First-principles data

LAK on r2SCAN geometries predicts that Ge (Fd-3m) with V on 1.56% of the Ge sites (6.8×10²⁰ cm⁻³) (periodic array of neutral dopants, at the undoped r2SCAN lattice, no spin-orbit coupling, conduction band edge taken at L) (remark: not checked against measurements) has a V-projected weight of the conduction-band edge of 0.5 % and an Ec(minority spin) − Ec(majority spin) of 0.009 eV.
TASK on r2SCAN+rVV10 geometries gives hexagonal WSe2 (2H, P63/mmc) with 12.5% V occupancy of the W site (2.0×10²¹ V atoms/cm³) (non-SOC calculation, bulk layered phase, ordered array of charge-neutral dopants, undoped lattice constants from r2SCAN+rVV10) (remark: not checked against measurements) a V-projected weight of the conduction-band edge of 14 % and an Ec(minority spin) − Ec(majority spin) of 0.153 eV.
r²SCAN gives tetragonal SnO2 (P42/mnm) with 4.17% of the Sn atoms replaced by V (1.1×10²¹ cm⁻³) (periodic dopants in the neutral charge state, lattice vectors of the r2SCAN-relaxed undoped host, spin-orbit effects omitted) (remark: not checked against measurements) a V-projected weight of the conduction-band edge of 0.9 % and an Ec(minority spin) − Ec(majority spin) of 0.003 eV.